Relaxed structures from a DFT study of these cases, among others:
- tricarbonyl(trimethylenemethane)ruthenium adsorbed on a full inhibitor layer of butanethiol (bound by BuSH + OH* → C4H9S* + H2O; 5.7 per nm²) on wurtzite CoO(0001) with 5.7 bridging OH per nm² (a model of cobalt's native oxide)
- the reaction [C4H9S]* + Ru(tmm)(CO)3 → [C4H9S]Ru(tmm)(CO)2* + CO (Ru(tmm)(CO)3 = tricarbonyl(trimethylenemethane)ruthenium) at a full inhibitor layer of butanethiol (bound by BuSH + OH* → C4H9S* + H2O; 5.7 per nm²) on wurtzite CoO(0001) with 5.7 bridging OH per nm² (a model of cobalt's native oxide)
- the reaction Ru(tmm)(CO)3 → C7H5O3Ru* + H* (by C-H scission; Ru(tmm)(CO)3 = tricarbonyl(trimethylenemethane)ruthenium) at a full inhibitor layer of butanethiol (bound by BuSH + OH* → C4H9S* + H2O; 5.7 per nm²) on wurtzite CoO(0001) with 5.7 bridging OH per nm² (a model of cobalt's native oxide)
- the reaction Ru(tmm)(CO)3 → Ru(tmm)(CO)2* + CO (Ru(tmm)(CO)3 = tricarbonyl(trimethylenemethane)ruthenium) at a full inhibitor layer of butanethiol (bound by BuSH + OH* → C4H9S* + H2O; 5.7 per nm²) on wurtzite CoO(0001) with 5.7 bridging OH per nm² (a model of cobalt's native oxide)
- tricarbonyl(trimethylenemethane)ruthenium adsorbed on a full inhibitor layer of butanethiol (bound by BuSH + OH* → C4H9S* + H2O; 5.7 per nm²), less one molecule per cell, on wurtzite CoO(0001) with 5.7 bridging OH per nm² (a model of cobalt's native oxide)
- the reaction O-H* + Ru(tmm)(CO)3 → O-Ru(CO)3(tmm·H)* (Ru(tmm)(CO)3 = tricarbonyl(trimethylenemethane)ruthenium) at a full inhibitor layer of butanethiol (bound by BuSH + OH* → C4H9S* + H2O; 5.7 per nm²), less one molecule per cell, on wurtzite CoO(0001) with 5.7 bridging OH per nm² (a model of cobalt's native oxide)
- the reaction Ru(tmm)(CO)3 → Ru(tmm)(CO)2* + CO (Ru(tmm)(CO)3 = tricarbonyl(trimethylenemethane)ruthenium) at a full inhibitor layer of butanethiol (bound by BuSH + OH* → C4H9S* + H2O; 5.7 per nm²), less one molecule per cell, on wurtzite CoO(0001) with 5.7 bridging OH per nm² (a model of cobalt's native oxide)
- the reaction Ru(tmm)(CO)3 → C7H5O3Ru* + H* (by C-H scission, and then H2O leaves to the gas; Ru(tmm)(CO)3 = tricarbonyl(trimethylenemethane)ruthenium) at a full inhibitor layer of butanethiol (bound by BuSH + OH* → C4H9S* + H2O; 5.7 per nm²), less one molecule per cell, on wurtzite CoO(0001) with 5.7 bridging OH per nm² (a model of cobalt's native oxide)

They can include metastable forms and reference structures, such as a clean host or a free molecule. Learned potentials proposed many of the starting structures, and made any amorphous part.

A slab (C39Co48H86O51RuS8), relaxed in r2SCAN+rVV10 with the first 40 atoms held:
233
Lattice="12.7368 0 0 -6.3684 11.0304 0 0 0 32.5" pbc="T T F"
H 1.754 0.906 6.001
H 8.122 0.905 6.001
H 0.161 3.662 6
H 6.529 3.664 6.001
H -1.429 6.42 6.001
H 4.937 6.42 6.001
H -3.023 9.176 6.001
H 3.343 9.177 6.001
O 1.616 0.841 6.953
O 7.983 0.842 6.953
O 4.662 0.851 7.036
O 11.029 0.853 7.035
O 0.023 3.599 6.952
O 3.07 3.609 7.035
O 6.391 3.6 6.953
O 9.437 3.61 7.036
O -1.568 6.356 6.953
O 1.477 6.366 7.036
O 4.799 6.357 6.953
O 7.845 6.368 7.035
O -3.161 9.113 6.953
O -0.115 9.124 7.035
O 3.206 9.114 6.953
O 6.253 9.125 7.036
Co -0.131 1.685 7.573
Co 6.237 1.686 7.574
Co -1.722 4.443 7.574
Co 4.645 4.444 7.574
Co -3.314 7.199 7.574
Co 3.053 7.201 7.574
Co -4.906 9.958 7.574
Co 1.461 9.959 7.574
Co 3.227 1.888 7.74
Co 9.595 1.89 7.74
Co 1.635 4.645 7.739
Co 8.002 4.647 7.74
Co 0.044 7.403 7.741
Co 6.411 7.405 7.74
Co -1.549 10.16 7.74
Co 4.818 10.162 7.739
O -0.094 1.847 9.527
O 6.274 1.848 9.528
O -1.642 4.588 9.546
O 4.729 4.591 9.546
O -3.232 7.347 9.548
O 3.136 7.349 9.546
O -4.745 10.133 9.523
O 1.62 10.135 9.524
O 3.152 1.807 9.687
O 9.518 1.808 9.688
O 1.616 4.586 9.67
O 7.988 4.586 9.671
O -0.139 7.339 9.657
O 6.236 7.339 9.657
O -1.659 10.089 9.685
O 4.71 10.088 9.684
Co 1.491 0.933 10.201
Co 7.857 0.934 10.206
Co -0.041 3.686 10.181
Co 6.33 3.688 10.182
Co 1.512 6.464 10.201
Co 7.883 6.462 10.211
Co 0.01 9.215 10.184
Co 6.38 9.216 10.182
Co 11.117 0.9 10.347
Co 3.189 3.649 10.344
Co -1.706 6.388 10.319
Co 4.665 6.393 10.315
Co -3.245 9.147 10.318
Co 3.122 9.15 10.317
Co 4.749 0.9 10.35
Co 9.557 3.647 10.354
O 1.378 1.007 12.137
O 7.74 1.008 12.143
O 0.156 3.754 12.097
O 6.528 3.761 12.097
O 1.33 6.549 12.126
O 7.704 6.548 12.137
O 0.133 9.301 12.095
O 6.508 9.306 12.093
O 4.702 0.829 12.316
O 11.074 0.827 12.312
O 3.201 3.593 12.306
O 9.57 3.586 12.317
O -1.684 6.308 12.284
O 4.685 6.321 12.28
O -3.189 9.045 12.295
O 3.178 9.049 12.293
Co 1.672 4.746 12.805
Co 8.046 4.746 12.818
Co -0.21 7.491 12.839
Co 6.164 7.499 12.84
Co -4.685 10.218 12.828
Co 1.675 10.216 12.83
Co 3.034 1.728 12.929
Co 9.405 1.716 12.93
Co -0.153 1.949 12.876
Co 6.209 1.957 12.875
Co -1.501 4.448 12.937
Co 4.864 4.462 12.923
Co -3.355 7.186 12.925
Co 3.006 7.189 12.913
Co -1.554 9.979 12.914
Co 4.819 9.978 12.909
S 2.725 0.186 14.715
S 9.085 0.168 14.717
S -0.626 3.26 14.708
S 5.724 3.284 14.698
S 2.691 5.672 14.699
S 9.07 5.67 14.717
S -0.675 8.805 14.682
S 5.693 8.812 14.684
H 0.484 0.448 15.609
H 6.844 0.412 15.612
H 0.456 5.994 15.572
H 6.841 5.965 15.613
H 9.974 2.85 15.731
H 3.586 2.912 15.734
H 3.547 8.393 15.675
H -2.794 8.438 15.753
C 7.831 0.754 15.936
H 7.833 1.846 15.921
C 1.453 6.277 15.919
C 7.833 6.294 15.931
H 1.506 7.368 15.949
H 7.853 7.386 15.907
C 1.479 0.731 15.961
H 1.522 1.821 16.022
C 4.575 8.241 16.011
C -1.757 8.261 16.049
C 11.007 2.71 16.058
C 4.618 2.754 16.053
H 4.737 7.167 16.134
H 11.174 1.64 16.204
H 4.77 1.681 16.198
H -1.617 7.184 16.169
H -1.664 4.559 17.122
H 4.686 4.592 17.148
H 4.586 10.051 17.149
H 1.636 4.586 17.219
H -4.676 10.032 17.203
H -1.637 10.078 17.171
C 1.783 0.091 17.301
C 8.161 0.229 17.321
C -1.458 3.501 17.323
C 4.92 3.535 17.319
H 8.076 4.682 17.325
C 1.744 5.676 17.281
C 8.156 5.776 17.321
C -1.423 9.014 17.324
C 4.833 8.994 17.302
H 1.738 10.164 17.314
H 5.994 3.486 17.529
H 2.789 5.87 17.546
H -0.347 8.94 17.521
H 5.901 8.954 17.544
H 2.827 0.291 17.57
H 9.196 0.487 17.569
H -0.395 3.432 17.58
H 9.198 6.012 17.563
H -0.207 6.003 18.125
H -0.171 0.372 18.166
H 6.2 0.495 18.163
H 9.375 3.074 18.227
H 6.203 6.09 18.163
H 2.956 8.496 18.225
H 7.251 1.885 18.345
H 3.07 3.131 18.349
H 7.28 7.463 18.32
H -3.273 8.607 18.345
C 0.873 0.582 18.422
C 7.23 0.79 18.39
C 0.835 6.227 18.372
C 7.239 6.369 18.384
H 0.917 7.319 18.397
H 0.956 1.673 18.506
C 4.146 3.019 18.527
C 10.435 3.03 18.502
C 4.024 8.434 18.465
C -2.199 8.495 18.529
H 4.328 1.943 18.638
H -2.019 7.418 18.637
H 4.248 7.366 18.578
H 10.653 1.975 18.711
H -2.193 4.926 19.549
H 1.154 4.563 19.715
H 4.395 4.816 19.716
C 1.18 5.656 19.739
H -5.162 9.873 19.673
H 4.14 10.234 19.666
H -1.93 10.286 19.723
C 7.612 0.333 19.79
C 4.547 3.737 19.808
C -2.054 3.86 19.752
C 7.611 5.931 19.793
C -1.811 9.203 19.819
C 4.309 9.16 19.771
H 1.288 10.272 19.847
C -5.145 10.963 19.754
H 7.645 4.841 19.869
H 5.605 3.574 20.025
H 2.188 5.954 20.041
H 2.231 0.217 20.072
H 8.597 0.714 20.069
H -1.031 3.726 20.113
H 8.599 6.309 20.071
H -0.764 9.011 20.066
H 5.349 9.019 20.073
H 0.521 0.216 20.54
H 6.894 0.677 20.538
H 0.481 5.989 20.51
H 6.893 6.295 20.531
H 10.004 3.588 20.563
H 3.672 8.804 20.584
H 3.972 3.389 20.668
H -2.421 8.872 20.662
H 1.666 2.284 21.309
O 10.846 1.045 21.592
H 1.839 4.014 21.906
C 1.628 2.978 22.14
C 11.485 1.689 22.292
O -1.384 5.44 22.831
H 1.491 0.439 22.951
C -0.949 4.413 23.087
C 1.915 2.504 23.458
Ru -0.156 2.715 23.471
C 1.459 1.179 23.741
H 1.914 4.502 24.304
C 1.695 3.46 24.499
H 1.543 0.803 24.753
C -1.151 2.329 25.059
H 1.78 3.138 25.529
O 11.016 2.097 26.024

A slab (C39Co48H86O51RuS8), relaxed in r2SCAN+rVV10 with the first 40 atoms held:
233
Lattice="12.7368 0 0 -6.3684 11.0304 0 0 0 32.5" pbc="T T F"
H 1.754 0.906 6.001
H 8.122 0.905 6.001
H 0.161 3.662 6
H 6.529 3.664 6.001
H -1.429 6.42 6.001
H 4.937 6.42 6.001
H -3.023 9.176 6.001
H 3.343 9.177 6.001
O 1.616 0.841 6.953
O 7.983 0.842 6.953
O 4.662 0.851 7.036
O 11.029 0.853 7.035
O 0.023 3.599 6.952
O 3.07 3.609 7.035
O 6.391 3.6 6.953
O 9.437 3.61 7.036
O -1.568 6.356 6.953
O 1.477 6.366 7.036
O 4.799 6.357 6.953
O 7.845 6.368 7.035
O -3.161 9.113 6.953
O -0.115 9.124 7.035
O 3.206 9.114 6.953
O 6.253 9.125 7.036
Co -0.131 1.685 7.573
Co 6.237 1.686 7.574
Co -1.722 4.443 7.574
Co 4.645 4.444 7.574
Co -3.314 7.199 7.574
Co 3.053 7.201 7.574
Co -4.906 9.958 7.574
Co 1.461 9.959 7.574
Co 3.227 1.888 7.74
Co 9.595 1.89 7.74
Co 1.635 4.645 7.739
Co 8.002 4.647 7.74
Co 0.044 7.403 7.741
Co 6.411 7.405 7.74
Co -1.549 10.16 7.74
Co 4.818 10.162 7.739
O -0.097 1.848 9.527
O 6.272 1.849 9.529
O -1.644 4.591 9.546
O 4.725 4.59 9.546
O -3.235 7.35 9.546
O 3.132 7.35 9.547
O -4.747 10.136 9.521
O 1.617 10.137 9.524
O 3.149 1.809 9.688
O 9.514 1.81 9.688
O 1.615 4.587 9.67
O 7.985 4.587 9.67
O -0.139 7.342 9.658
O 6.23 7.339 9.656
O -1.659 10.092 9.685
O 4.705 10.09 9.683
Co 1.488 0.936 10.202
Co 7.855 0.935 10.209
Co -0.043 3.689 10.18
Co 6.327 3.689 10.182
Co 1.51 6.465 10.205
Co 7.88 6.464 10.206
Co 0.009 9.218 10.186
Co 6.377 9.218 10.172
Co 11.112 0.903 10.345
Co 3.186 3.649 10.35
Co -1.708 6.391 10.317
Co 4.659 6.392 10.315
Co -3.247 9.151 10.316
Co 3.117 9.151 10.319
Co 4.746 0.903 10.351
Co 9.554 3.649 10.352
O 1.371 1.008 12.138
O 7.739 1.01 12.146
O 0.152 3.757 12.095
O 6.525 3.765 12.098
O 1.327 6.55 12.13
O 7.701 6.552 12.131
O 0.133 9.306 12.098
O 6.503 9.308 12.082
O 4.7 0.835 12.317
O 11.066 0.832 12.31
O 3.196 3.591 12.312
O 9.566 3.591 12.314
O -1.688 6.315 12.282
O 4.677 6.318 12.28
O 3.171 9.049 12.295
O -3.191 9.051 12.292
Co 1.668 4.746 12.812
Co 8.044 4.751 12.817
Co -0.215 7.497 12.838
Co 6.156 7.501 12.825
Co -4.694 10.218 12.826
Co 1.675 10.22 12.839
Co 3.028 1.724 12.931
Co 9.4 1.723 12.935
Co -0.161 1.952 12.872
Co 6.208 1.962 12.876
Co -1.506 4.455 12.931
Co 4.861 4.46 12.926
Co -3.36 7.192 12.922
Co 3.001 7.187 12.921
Co -1.556 9.984 12.911
Co 4.813 9.981 12.897
S 2.706 0.175 14.716
S 9.086 0.18 14.726
S -0.634 3.271 14.702
S 5.725 3.286 14.704
S 2.683 5.67 14.709
S 9.064 5.684 14.714
S -0.681 8.813 14.681
S 5.691 8.815 14.665
H 0.458 0.432 15.592
H 6.849 0.39 15.638
H 0.452 5.961 15.602
H 6.822 5.986 15.574
H 3.579 2.866 15.705
H 9.974 2.853 15.741
H -2.802 8.424 15.739
H 3.55 8.382 15.661
C 1.447 0.736 15.942
C 7.83 0.761 15.947
H 7.807 1.852 15.911
C 1.445 6.285 15.927
C 7.811 6.308 15.911
H 1.467 7.377 15.914
H 7.837 7.399 15.894
H 1.475 1.828 15.973
C 4.61 2.735 16.043
C -1.765 8.276 16.048
C 4.581 8.253 15.998
C 11.01 2.748 16.07
H 4.759 7.184 16.144
H 4.784 1.666 16.192
H -1.602 7.205 16.194
H 11.201 1.688 16.256
H -1.7 4.636 17.064
H 4.607 4.572 17.137
H -1.704 10.117 17.136
H 4.563 10.086 17.096
H -4.701 10.081 17.246
C 1.75 0.143 17.305
C 8.181 0.27 17.339
C 4.863 3.521 17.315
C -1.466 3.592 17.303
H 1.692 4.655 17.297
H 8.039 4.682 17.289
C 1.767 5.749 17.309
C 8.105 5.777 17.302
C 4.832 9.038 17.27
C -1.46 9.062 17.311
H 1.796 10.204 17.352
H -0.384 9.022 17.515
H 5.902 9.024 17.505
H 2.791 0.36 17.569
H 9.208 0.569 17.581
H 5.932 3.497 17.556
H -0.399 3.56 17.552
H 2.808 5.984 17.554
H 9.138 6.023 17.574
H 6.126 6.058 18.086
H -0.205 0.406 18.176
H 6.213 0.484 18.18
H 9.388 3.153 18.247
H -0.181 6.027 18.177
H 2.975 8.508 18.22
H 7.219 1.911 18.341
H 2.992 3.046 18.267
C 7.151 6.342 18.347
H 0.874 7.417 18.33
H 7.184 7.438 18.309
H -3.305 8.626 18.331
C 0.833 0.675 18.401
C 7.233 0.816 18.401
H 0.87 1.771 18.404
C 0.852 6.322 18.385
C 4.062 2.983 18.495
C 10.452 3.145 18.509
C -2.229 8.543 18.52
C 4.046 8.485 18.45
H 4.284 1.917 18.624
H 4.305 7.429 18.591
H -2.023 7.473 18.644
H 10.701 2.106 18.755
H -2.226 5.08 19.48
H 4.083 10.311 19.614
C -2.041 4.03 19.723
H 4.197 4.8 19.671
C 4.321 9.25 19.733
H -2.016 10.358 19.687
C 1.225 0.148 19.775
C 7.627 0.393 19.81
C 4.367 3.726 19.788
H 7.531 4.784 19.806
C 1.251 5.88 19.785
C 7.48 5.875 19.757
C -1.864 9.281 19.8
H -5.127 10.084 19.787
H 1.296 4.789 19.854
H 1.339 10.335 19.887
H 2.226 0.491 20.049
H 2.241 6.264 20.045
H 5.376 9.176 20.007
H 8.597 0.816 20.082
H 5.412 3.589 20.076
H -1.006 3.947 20.063
H 8.449 6.263 20.08
H -0.812 9.124 20.051
H 0.532 0.482 20.549
H 6.895 0.726 20.55
H 0.545 6.236 20.538
H 6.73 6.21 20.478
H 3.741 3.379 20.613
H 10.048 3.761 20.558
H -2.467 8.947 20.647
H 3.728 8.866 20.565
O 10.88 1.359 21.55
C 10.931 0.548 22.355
O 6.722 8.452 22.418
C 5.932 9.13 22.893
O 2.131 8.742 22.968
C 3.085 9.311 23.242
Ru 4.659 10.275 23.747
H -0.181 1.393 24.842
C 12.485 0.334 25.055
H 10.114 1.554 25.155
H -5.681 10.842 25.191
C 10.098 0.491 25.36
H 9.164 0.094 25.738
C 4.951 10.87 25.718
C 4.869 9.446 25.82
H 5.78 8.881 25.975
H 3.961 9.002 26.207

A slab (C35Co48H78O52RuS7), relaxed in r2SCAN+rVV10 with the first 40 atoms held:
221
Lattice="12.7368 0 0 -6.3684 11.0304 0 0 0 32.5" pbc="T T F"
H 1.754 0.906 6.001
H 8.122 0.905 6.001
H 0.161 3.662 6
H 6.529 3.664 6.001
H -1.429 6.42 6.001
H 4.937 6.42 6.001
H -3.023 9.176 6.001
H 3.343 9.177 6.001
O 1.616 0.841 6.953
O 7.983 0.842 6.953
O 4.662 0.851 7.036
O 11.029 0.853 7.035
O 0.023 3.599 6.952
O 3.07 3.609 7.035
O 6.391 3.6 6.953
O 9.437 3.61 7.036
O -1.568 6.356 6.953
O 1.477 6.366 7.036
O 4.799 6.357 6.953
O 7.845 6.368 7.035
O -3.161 9.113 6.953
O -0.115 9.124 7.035
O 3.206 9.114 6.953
O 6.253 9.125 7.036
Co -0.131 1.685 7.573
Co 6.237 1.686 7.574
Co -1.722 4.443 7.574
Co 4.645 4.444 7.574
Co -3.314 7.199 7.574
Co 3.053 7.201 7.574
Co -4.906 9.958 7.574
Co 1.461 9.959 7.574
Co 3.227 1.888 7.74
Co 9.595 1.89 7.74
Co 1.635 4.645 7.739
Co 8.002 4.647 7.74
Co 0.044 7.403 7.741
Co 6.411 7.405 7.739
Co -1.549 10.16 7.74
Co 4.818 10.162 7.739
O -0.101 1.838 9.532
O 6.285 1.863 9.53
O -1.642 4.556 9.542
O 4.748 4.588 9.546
O -3.232 7.34 9.534
O 3.156 7.343 9.541
O 1.608 10.122 9.532
O -4.764 10.152 9.51
O 3.159 1.802 9.69
O 9.514 1.803 9.693
O 1.628 4.572 9.668
O 8.01 4.606 9.677
O -0.136 7.339 9.66
O 6.28 7.334 9.669
O -1.631 10.096 9.684
O 4.711 10.093 9.686
Co 1.489 0.942 10.206
Co 7.855 0.928 10.208
Co -0.034 3.678 10.18
Co 6.361 3.703 10.19
Co 1.524 6.455 10.175
Co -3.247 9.154 10.245
Co 0.014 9.207 10.232
Co 6.38 9.217 10.183
Co 4.764 0.907 10.347
Co 3.207 3.644 10.341
Co -1.714 6.366 10.287
Co 4.696 6.395 10.298
Co 7.916 6.467 10.292
Co 3.125 9.145 10.305
Co 11.109 0.9 10.364
Co 9.554 3.639 10.38
O 1.379 1.023 12.144
O 7.72 0.97 12.148
O 0.186 3.746 12.095
O 6.594 3.792 12.105
O 1.366 6.536 12.099
O 6.482 9.315 12.097
O -1.708 6.214 12.228
O 7.801 6.59 12.221
O -3.242 9.095 12.186
O 0.087 9.264 12.17
O 4.739 0.844 12.321
O 11.06 0.831 12.338
O 9.562 3.542 12.345
O 3.247 3.582 12.304
O 4.74 6.335 12.266
O 3.174 9.042 12.277
Co -0.233 7.407 12.724
Co 1.714 4.726 12.786
Co -4.702 10.225 12.805
Co 1.649 10.173 12.826
Co 3.056 1.714 12.917
Co -0.151 1.957 12.881
Co 6.23 2.003 12.871
Co -1.492 4.397 12.922
Co 4.913 4.481 12.892
Co 8.113 4.779 12.89
Co 3.053 7.174 12.878
Co 6.216 7.512 12.862
Co -1.619 9.981 12.858
Co 4.802 9.976 12.915
Co 9.376 1.673 12.952
Co -3.243 7.286 13.067
O -1.484 8.306 14.042
S 2.782 0.122 14.673
S 8.959 0.08 14.738
S -0.638 3.246 14.733
S 5.729 3.353 14.713
S 2.605 5.72 14.691
S 5.663 8.825 14.708
S 9.135 5.674 14.82
H 0.25 6.232 15.02
H -1.578 8.213 14.994
H 6.624 0.495 15.292
H 0.54 0.444 15.522
H 3.504 2.966 15.529
H 1.291 7.58 15.518
H 9.89 2.788 15.567
H 6.876 6.079 15.604
C 1.172 6.492 15.551
H 3.496 8.347 15.627
C 7.57 0.599 15.832
C 1.535 0.675 15.91
C 10.897 2.595 15.949
H 11.037 1.513 15.995
H 1.618 1.761 15.999
C 4.498 2.848 15.966
C 7.868 6.332 15.987
H 7.957 7.421 16.005
C 4.515 8.246 16.007
H 7.699 1.662 16.053
H 4.651 1.787 16.175
H 4.711 7.182 16.163
H 1.134 9.742 16.856
H 4.46 4.738 16.968
H 0.973 4.909 16.968
C 1.093 5.998 16.98
H -4.757 9.951 17.144
H 4.429 10.083 17.1
C 1.189 10.808 17.108
C 1.754 0.003 17.25
C 4.614 3.684 17.228
C -1.674 3.223 17.319
H -1.882 4.296 17.251
H 7.953 4.656 17.318
H -1.007 6.374 17.253
C 4.678 9.032 17.294
C 8.071 5.745 17.372
H 2.041 6.209 17.489
H -0.917 10.919 17.544
H 2.793 0.148 17.57
H 5.628 3.602 17.638
H 5.726 9.008 17.612
H 2.14 10.952 17.634
H -0.635 3.119 17.65
H 9.1 5.934 17.702
C -0.06 6.634 17.743
H 0.02 7.726 17.689
H 2.589 3.326 17.83
C 6.399 0.151 18.03
H -0.227 0.42 17.979
H 9.095 2.673 17.996
H 6.07 6.164 18.04
H 2.744 8.507 18.076
H 6.384 1.24 18.166
C 0.808 0.557 18.309
C 10.133 2.575 18.34
C 3.589 3.261 18.274
H 10.34 1.499 18.378
H 0.963 1.638 18.398
C 7.095 6.32 18.393
C 3.789 8.485 18.406
H 3.744 2.205 18.529
H 7.237 7.406 18.454
H 4.035 7.43 18.574
O -2.755 8.487 18.934
C -0.077 6.188 19.196
H -0.129 5.099 19.269
H 3.469 5.164 19.304
H 0.135 9.412 19.287
C 0.128 10.501 19.389
C 3.647 4.11 19.536
H -5.481 9.848 19.595
H 3.716 10.319 19.563
C 10.275 3.177 19.73
H 10.064 4.25 19.709
H 7.162 4.611 19.724
H 0.834 6.509 19.71
H -0.934 6.599 19.731
C 3.936 9.257 19.71
C -5.351 10.932 19.664
C 7.263 5.699 19.772
H 1.049 10.789 19.903
H 2.03 0.09 20.026
H 4.628 4.039 20.012
H -0.712 10.768 20.033
H -1.445 3.045 20.11
C -2.803 8.521 20.078
H 4.954 9.182 20.096
H 8.253 5.919 20.183
H 2.898 3.798 20.266
H 0.316 0.274 20.415
H 9.588 2.717 20.444
H 6.519 6.075 20.477
H 3.259 8.881 20.48
H -1.952 5.889 21.605
H -0.208 7.652 21.665
Ru -2.896 8.569 21.991
C -4.802 8.468 22.096
O 6.796 8.393 22.19
C -2.754 10.466 22.163
O 3.732 0.567 22.291
C -2.456 6.406 22.412
C -0.752 8.118 22.476
H -3.281 5.877 22.874
H -0.245 8.926 22.99
C -1.717 7.347 23.196
C -2.494 8.085 24.143
H -3.318 7.589 24.64
H -2.021 8.89 24.691

A slab (C35Co48H78O52RuS7), relaxed in r2SCAN+rVV10 with the first 40 atoms held:
221
Lattice="12.7368 0 0 -6.3684 11.0304 0 0 0 32.5" pbc="T T F"
H 1.754 0.906 6.001
H 8.122 0.905 6.001
H 0.161 3.662 6
H 6.529 3.664 6.001
H -1.429 6.42 6.001
H 4.937 6.42 6.001
H -3.023 9.176 6.001
H 3.343 9.177 6.001
O 1.616 0.841 6.953
O 7.983 0.842 6.953
O 4.662 0.851 7.036
O 11.029 0.853 7.035
O 0.023 3.599 6.952
O 3.07 3.609 7.035
O 6.391 3.6 6.953
O 9.437 3.61 7.036
O -1.568 6.356 6.953
O 1.477 6.366 7.036
O 4.799 6.357 6.953
O 7.845 6.368 7.035
O -3.161 9.113 6.953
O -0.115 9.124 7.035
O 3.206 9.114 6.953
O 6.253 9.125 7.036
Co -0.131 1.685 7.573
Co 6.237 1.686 7.574
Co -1.722 4.443 7.574
Co 4.645 4.444 7.574
Co -3.314 7.199 7.574
Co 3.053 7.201 7.574
Co -4.906 9.958 7.574
Co 1.461 9.959 7.574
Co 3.227 1.888 7.74
Co 9.595 1.89 7.74
Co 1.635 4.645 7.739
Co 8.002 4.647 7.74
Co 0.044 7.403 7.741
Co 6.411 7.405 7.739
Co -1.549 10.16 7.74
Co 4.818 10.162 7.739
O -0.102 1.841 9.53
O 6.285 1.862 9.53
O -1.641 4.56 9.541
O 4.748 4.59 9.546
O -3.233 7.338 9.535
O 3.156 7.346 9.541
O -4.763 10.146 9.509
O 1.604 10.12 9.534
O 3.16 1.808 9.688
O 9.513 1.802 9.693
O 1.629 4.579 9.666
O 8.01 4.608 9.678
O -0.14 7.342 9.663
O 6.282 7.334 9.671
O -1.632 10.095 9.684
O 4.712 10.094 9.686
Co 1.492 0.941 10.191
Co 7.854 0.927 10.209
Co -0.033 3.682 10.174
Co 6.361 3.703 10.187
Co 1.523 6.461 10.173
Co -3.246 9.15 10.249
Co 0.011 9.209 10.243
Co 6.379 9.216 10.185
Co 4.762 0.906 10.343
Co 3.204 3.65 10.341
Co -1.716 6.367 10.296
Co 4.695 6.398 10.299
Co 7.917 6.466 10.3
Co 3.125 9.149 10.306
Co 11.11 0.902 10.365
Co 9.556 3.639 10.376
O 1.392 1.012 12.126
O 7.72 0.975 12.149
O 0.198 3.75 12.084
O 6.59 3.788 12.103
O 1.365 6.548 12.097
O 6.476 9.312 12.101
O -1.716 6.204 12.238
O 7.804 6.585 12.231
O -3.246 9.086 12.189
O 0.082 9.274 12.183
O 4.724 0.842 12.315
O 11.068 0.835 12.34
O 9.573 3.541 12.34
O 3.239 3.593 12.304
O 4.734 6.344 12.268
O 3.176 9.049 12.279
Co -0.244 7.411 12.711
Co 1.714 4.742 12.792
Co -4.701 10.219 12.803
Co 1.654 10.179 12.828
Co 3.047 1.726 12.914
Co -0.129 1.951 12.866
Co 6.216 1.997 12.861
Co -1.477 4.384 12.927
Co 4.908 4.489 12.881
Co 8.113 4.767 12.886
Co 3.049 7.185 12.887
Co 6.217 7.508 12.869
Co -1.629 9.984 12.873
Co 4.803 9.982 12.921
Co 9.38 1.679 12.951
Co -3.25 7.28 13.091
O -1.51 8.29 14.039
S 2.798 0.125 14.662
S 8.971 0.103 14.74
S -0.553 3.234 14.718
S 5.684 3.338 14.695
S 2.564 5.77 14.715
S 5.675 8.834 14.715
S 9.139 5.619 14.823
H 0.188 6.217 14.943
H -1.563 8.202 14.995
H 6.623 0.485 15.254
H 1.164 7.639 15.367
H 3.442 2.988 15.485
C 1.082 6.552 15.481
H 0.615 0.355 15.68
H 10.025 2.813 15.673
H 3.542 8.284 15.681
C 7.557 0.604 15.812
H 7.468 7.114 15.751
H 11.129 1.456 15.914
C 4.429 2.886 15.943
C 1.63 0.583 16.013
H 7.665 1.668 16.036
C 11.044 2.543 15.962
H 7.046 5.408 15.984
C 7.859 6.137 16.044
C 4.567 8.272 16.055
H 1.709 1.663 16.156
H 4.576 1.834 16.2
H 4.832 7.234 16.275
H 1.22 9.745 16.841
H 4.383 4.821 16.853
C 0.95 6.177 16.943
H 0.913 5.086 17.028
H -1.182 6.402 17.016
H 4.363 10.161 17.041
H -4.573 9.79 17.13
C 1.158 10.812 17.088
C 4.536 3.782 17.163
C 4.696 9.146 17.29
H -0.972 10.705 17.343
C -4.406 10.863 17.29
C -1.393 3.043 17.362
H -1.585 4.12 17.414
C 8.442 6.184 17.446
H -0.301 7.869 17.41
H 1.839 6.511 17.489
H -3.474 6.911 17.478
H -3.339 10.981 17.516
H -0.331 2.895 17.593
H 5.547 3.717 17.58
C -0.308 6.781 17.559
H 5.75 9.222 17.579
H 8.415 0.012 17.686
H 8.879 5.209 17.696
H 2.512 3.391 17.767
C 6.264 0.046 17.903
H 6.119 1.127 18.008
H 9.432 2.405 18.098
H 0.076 0.285 18.229
C 3.508 3.411 18.227
H 6.948 7.522 18.22
H 2.834 8.502 18.155
H 10.713 1.231 18.31
C 10.485 2.3 18.378
C 1.142 0.322 18.479
H 6.578 5.828 18.463
C 7.394 6.558 18.49
C 3.883 8.595 18.458
H 3.702 2.391 18.583
H 1.377 1.376 18.666
H 4.23 7.579 18.682
C -0.435 6.466 19.043
H 3.223 5.386 19.065
O 7.406 3.218 19.215
H -0.446 5.387 19.209
H 0.13 9.355 19.206
C -0.052 10.43 19.281
C 3.509 4.385 19.396
H -1.353 6.881 19.468
H 3.59 10.462 19.524
H 0.41 6.875 19.603
H -5.249 9.491 19.588
C 3.978 9.456 19.71
C -4.959 10.535 19.734
C 10.69 2.775 19.807
H 4.505 4.461 19.84
H -0.985 10.573 19.83
H 10.391 3.821 19.922
C 7.976 6.64 19.895
H -3.962 7.386 19.942
H 0.757 10.86 19.878
H 5.016 9.56 20.037
H -3.896 10.549 19.988
H -0.997 2.693 20.102
H 2.814 4.081 20.182
H 8.405 5.682 20.2
C 7.066 3.096 20.302
H 10.101 2.179 20.509
H 3.408 9.026 20.536
H 7.219 6.919 20.631
H -5.509 10.92 20.595
O 3.863 1.478 21.431
C 4.85 2.005 21.672
H 8.548 0.877 21.905
Ru 6.501 2.864 22.109
C 5.773 4.618 22.337
H 9.319 3.156 22.485
O 5.352 5.669 22.502
C 7.704 1.027 22.566
H 7.101 0.151 22.772
C 8.459 3.248 23.135
C 7.773 2.064 23.549
H 8.445 4.112 23.789
C 6.563 2.289 24.277
H 5.936 1.44 24.521
H 6.512 3.131 24.955
